Computed values

Ag1 Ga1 O1 S1 [No. 24] by DFT-r2SCAN -> calculated bandgap energy 0.45 eV
(0 0 1)-oriented Ag2 Ir1 Zn8 surface [No. 71], 11.3 Å film by DFT-HSE06 -> calculated bandgap energy 0.00 eV
ZrMoSi [Pnma], (001) surface, 8.2 Å film by HSE03 -> calculated bandgap energy 0.00 eV
(1 1 0)-oriented pyrite palladium pernitride surface, 3.4 Å film by DFT-r2SCAN (remark: doubtful: so small a gap may close between the k-points) -> calculated bandgap energy 0.02 eV
Ge3 Si4 Sn1 [No. 8] by DFT-r2SCAN (remark: doubtful: the gap is so narrow that the bands may be crossed or inverted) -> calculated bandgap energy 0.11 eV
Ba2Sr6Ca [C2/m], (110) surface, 10.8 Å film by HSEsol -> calculated bandgap energy 0.00 eV
(1 1 0)-oriented In2 Zn1 Zr3 surface [No. 123], 4.4 Å film by HISS -> calculated bandgap energy 0.00 eV
Ge1 Mg1 Yb1 [No. 62] by OFR2 (remark: 4f levels left out) -> calculated bandgap energy 0.00 eV
(1 0 0)-oriented Ag2 S1 Te1 surface [No. 36], 11.1 Å film by HSE12s -> calculated bandgap energy 1.07 eV
Fe2 Ni6 Pd1, (001)-oriented slab, about 7 Å thick (on the ordered crystal's own axes) by DFT-HSE06 -> calculated bandgap energy 0.00 eV
(1 0 0)-oriented Al3 Pt1 surface [No. 62], 3.4 Å film by AM05 -> calculated bandgap energy 0.00 eV
Co3 Ir1 Ru1 [No. 44] by HISS -> calculated bandgap energy 0.00 eV